DFT results

* BrORb3 in Pm-3m, cubic: HSE06 + spin-orbit coupling intrinsic charge-carrier density (n_i, 900 K) 7.3e+15 cm^-3
* ordered Cd0.5Zn0.5Se in Pmn21, orthorhombic: HSE06 + spin-orbit coupling intrinsic charge-carrier density (n_i, 900 K) 3e+14 cm^-3
* CrB-type BV: HSE06 + spin-orbit coupling intrinsic charge-carrier density (n_i, 300 K) 3e+21 cm^-3, intrinsic charge-carrier density (n_i, 600 K) 3.1e+21 cm^-3, intrinsic charge-carrier density (n_i, 900 K) 3.2e+21 cm^-3
* OsSbTe in P21/c, monoclinic: r2SCAN + spin-orbit coupling (remark: The undoped crystal's own electrons and holes change the coefficient by 10 μV/K or more up to 10¹⁹ per cm³ at 900 K, and the second set's often at heavier doping and lower temperature too. Those values hang on the gap, and on giving electrons and holes the same relaxation time. r2SCAN usually makes a gap too narrow. HSE06 gives these bands a gap of 1.34 eV) intrinsic charge-carrier density (n_i, 600 K) 3.1e+16 cm^-3, intrinsic charge-carrier density (n_i, 900 K) 1.4e+18 cm^-3
* ordered Hf0.5Ti0.5Se2 in P2/m, monoclinic: r2SCAN + spin-orbit coupling (remark: The undoped crystal's own electrons and holes change the coefficient by 10 μV/K or more up to 10¹⁹ per cm³ at 300 K, up to 10²⁰ at 600 K and up to 10²⁰ at 900 K, and the second set's often at heavier doping and lower temperature too. Those values hang on the overlap, and on giving electrons and holes the same relaxation time. r2SCAN can close a real gap. HSE06 gives these bands a gap of 0.27 eV) intrinsic charge-carrier density (n_i, 300 K) 3e+19 cm^-3, intrinsic charge-carrier density (n_i, 600 K) 8.2e+19 cm^-3, intrinsic charge-carrier density (n_i, 900 K) 1.7e+20 cm^-3
* AgGaSTe in Cc, monoclinic: HSE06 + spin-orbit coupling intrinsic charge-carrier density (n_i, 900 K) 1.2e+15 cm^-3
* LaOSbZn in P4/nmm, tetragonal: HSE06 + spin-orbit coupling intrinsic charge-carrier density (n_i, 300 K) 4.7e+15 cm^-3, intrinsic charge-carrier density (n_i, 600 K) 5.4e+17 cm^-3, intrinsic charge-carrier density (n_i, 900 K) 3.7e+18 cm^-3
* Cd3ZnTe4 in P-43m: HSE06 + spin-orbit coupling intrinsic charge-carrier density (n_i, 900 K) 2.6e+15 cm^-3
* BaSiZn in P63/mmc, hexagonal: HSE06 + spin-orbit coupling intrinsic charge-carrier density (n_i, 300 K) 4.3e+20 cm^-3, intrinsic charge-carrier density (n_i, 600 K) 4.6e+20 cm^-3, intrinsic charge-carrier density (n_i, 900 K) 5.2e+20 cm^-3
* MgNb2O4 in Pbcm, orthorhombic: r2SCAN + spin-orbit coupling intrinsic charge-carrier density (n_i, 900 K) 1.8e+16 cm^-3
* AuLaSb in P63/mmc, hexagonal: r2SCAN + spin-orbit coupling (remark: The undoped crystal's own electrons and holes change the coefficient by 10 μV/K or more up to 10²⁰ per cm³ at 300 K, up to 10²⁰ at 600 K and up to 10²⁰ at 900 K, and the second set's often at heavier doping and lower temperature too. Those values hang on the overlap, and on giving electrons and holes the same relaxation time. r2SCAN can close a real gap. HSE06 gives these bands no gap) intrinsic charge-carrier density (n_i, 300 K) 3.2e+19 cm^-3, intrinsic charge-carrier density (n_i, 600 K) 5.9e+19 cm^-3, intrinsic charge-carrier density (n_i, 900 K) 1e+20 cm^-3
* CuSbAs2 in I-42d: HSE06 + spin-orbit coupling intrinsic charge-carrier density (n_i, 300 K) 1.2e+19 cm^-3, intrinsic charge-carrier density (n_i, 600 K) 2.7e+19 cm^-3, intrinsic charge-carrier density (n_i, 900 K) 5.3e+19 cm^-3
* P14SnZn in Pnma, orthorhombic: HSE06 intrinsic charge-carrier density (n_i, 900 K) 3.8e+15 cm^-3
* DyCuPb in P63mc: HSE06 intrinsic charge-carrier density (n_i, 300 K) 4.4e+20 cm^-3, intrinsic charge-carrier density (n_i, 600 K) 4.6e+20 cm^-3, intrinsic charge-carrier density (n_i, 900 K) 4.9e+20 cm^-3
* Ag2BaS4Sn in I222, orthorhombic: HSE06 + spin-orbit coupling intrinsic charge-carrier density (n_i, 900 K) 4.7e+15 cm^-3
* As3Cd2PSn2 in C2, monoclinic: HSE06 + spin-orbit coupling intrinsic charge-carrier density (n_i, 300 K) 6.9e+13 cm^-3, intrinsic charge-carrier density (n_i, 600 K) 3.5e+16 cm^-3, intrinsic charge-carrier density (n_i, 900 K) 4e+17 cm^-3
* AuHfIn in F-43m, cubic: r2SCAN + spin-orbit coupling (remark: The undoped crystal's own electrons and holes change the coefficient by 10 μV/K or more up to 10¹⁹ per cm³ at 600 K and up to 10²⁰ at 900 K, and the second set's often at heavier doping and lower temperature too. Those values, of which some even have their sign reversed, hang on the gap, and on giving electrons and holes the same relaxation time. HSE06 gives these bands a gap of 0.51 eV) intrinsic charge-carrier density (n_i, 300 K) 1.5e+16 cm^-3, intrinsic charge-carrier density (n_i, 600 K) 2.4e+18 cm^-3, intrinsic charge-carrier density (n_i, 900 K) 1.7e+19 cm^-3
* MoS2 in P63/mmc, hexagonal: r2SCAN + spin-orbit coupling intrinsic charge-carrier density (n_i, 900 K) 6.4e+16 cm^-3
* BiAsSe3 in R3m: HSE06 + spin-orbit coupling intrinsic charge-carrier density (n_i, 300 K) 8.1e+14 cm^-3, intrinsic charge-carrier density (n_i, 600 K) 2.6e+17 cm^-3, intrinsic charge-carrier density (n_i, 900 K) 2.7e+18 cm^-3
* Se6TiZr2 in C2/m, monoclinic: r2SCAN + spin-orbit coupling (remark: The undoped crystal's own electrons and holes change the coefficient by 10 μV/K or more up to 10¹⁹ per cm³ at 300 K, up to 10²⁰ at 600 K and up to 10²⁰ at 900 K, and the second set's often at heavier doping and lower temperature too. Those values hang on the gap, and on giving electrons and holes the same relaxation time. r2SCAN usually makes a gap too narrow. HSE06 gives these bands a gap of 0.47 eV) intrinsic charge-carrier density (n_i, 300 K) 2.5e+18 cm^-3, intrinsic charge-carrier density (n_i, 600 K) 2.8e+19 cm^-3, intrinsic charge-carrier density (n_i, 900 K) 8.5e+19 cm^-3
* As2BeK4 in R-3m, rhombohedral: HSE06 + spin-orbit coupling intrinsic charge-carrier density (n_i, 900 K) 9.9e+15 cm^-3
* Be2GeP4Sn in I-4, tetragonal: r2SCAN + spin-orbit coupling intrinsic charge-carrier density (n_i, 600 K) 7.4e+14 cm^-3, intrinsic charge-carrier density (n_i, 900 K) 6.6e+16 cm^-3
* Ca2GePd3 in R-3m, rhombohedral: r2SCAN + spin-orbit coupling (remark: The undoped crystal's own electrons and holes change the coefficient by 10 μV/K or more up to 10²¹ per cm³ at 300 K, up to 10²¹ at 600 K and up to 10²¹ at 900 K, and the second set's often at heavier doping and lower temperature too. Those values, of which some even have their sign reversed, hang on the overlap, and on giving electrons and holes the same relaxation time) intrinsic charge-carrier density (n_i, 300 K) 1.7e+21 cm^-3, intrinsic charge-carrier density (n_i, 600 K) 1.8e+21 cm^-3, intrinsic charge-carrier density (n_i, 900 K) 2e+21 cm^-3
* kesterite BeCu2Se4Sn: r2SCAN + spin-orbit coupling (remark: The undoped crystal's own electrons and holes change the coefficient by 10 μV/K or more up to 10¹⁸ per cm³ at 600 K and up to 10¹⁹ at 900 K, and the second set's often at heavier doping and lower temperature too. Those values, of which some even have their sign reversed, hang on the gap, and on giving electrons and holes the same relaxation time. r2SCAN usually makes a gap too narrow. HSE06 gives these bands a gap of 1.12 eV) intrinsic charge-carrier density (n_i, 300 K) 1.1e+15 cm^-3, intrinsic charge-carrier density (n_i, 600 K) 4.2e+17 cm^-3, intrinsic charge-carrier density (n_i, 900 K) 5e+18 cm^-3